HSE predicts that As on Te's site in rhombohedral Bi2Te3 [R-3m] (on the 6c site with 3 Bi + 2 Te neighbours at a mean 3.36 Å) has a distance between As and its nearest neighbor Te in the +1 charge state of 2.63 Å and a distance of the As atom from the lattice site, charge +1 of 0.60 Å.